Calculated properties

Q: What does LAK on r2SCAN geometries give for a Ga atom (bonded to 5 O at 1.86 to 2.02 Å) in amorphous Ga-Zn-O with Ga:Zn = 5:1 (quenched sample no. 7, free of defects) (remark: such values missed their lab check; a learned potential made the glass)?
A: The ⁷¹Ga quadrupolar coupling constant C_Q is 9.4 MHz.

Q: What does r2SCAN give for a Ga atom (bonded to 5 O; 3.05 Å from the defect) at an O vacancy holding two H (charge +2; as one H on metal and a hydroxyl; the missing O was bonded to 3 Ga; nearest metals Ga at 2.0 Å, Ga at 2.1 Å, Ga at 2.3 Å, Ga at 2.8 Å and Ga at 3.1 Å) in amorphous In-Ga oxide (In:Ga = 1:2) (remark: such values missed their lab check; a learned potential made the glass)?
A: The ⁷¹Ga quadrupolar coupling constant C_Q is -10.9 MHz and the η (EFG) is 0.73.

Task: estimate the LAK on r2SCAN geometries result for a Ga atom (bonded to 4 O at 1.83 to 1.91 Å) in amorphous Ga-Zn-O with Ga:Zn = 2:1 (quenched sample no. 3, free of defects) (remark: such values missed their lab check; a learned potential made the glass; the sign means little, as η is near 1).
Answer: ⁷¹Ga quadrupolar coupling constant C_Q -14.9 MHz

Q: What does HSE06 on r2SCAN geometries give for a Ga atom (bonded to 5 O and 1 H; to 6 O without the defect; 2.13 Å from the defect) at an O vacancy holding one H (charge +1; as H on metal; the missing O was bonded to 3 Ga; nearest metals Ga at 2.0 Å, Ga at 2.1 Å, Ga at 2.2 Å, In at 3.5 Å and In at 3.7 Å) in amorphous In-Ga-O with In:Ga = 1:5 (remark: such values missed their lab check; a learned potential made the glass; the sign means little, as η is near 1)?
A: The ⁷¹Ga quadrupolar coupling constant C_Q is -12.8 MHz.